Compound  Symmetry  Functional  Remark  Result
W2N  I41/amd  RPBE on rescaled r2SCAN geometries  not checked against measurements  bulk ballistic conductance per unit area along [010] at 300 K 0.883 ×10¹⁵ S/m²
OsSi  Pm-3m  RPBE on rescaled r2SCAN geometries  not checked against measurements  bulk ballistic conductance per unit area along [1-21] at 300 K 0.487 ×10¹⁵ S/m²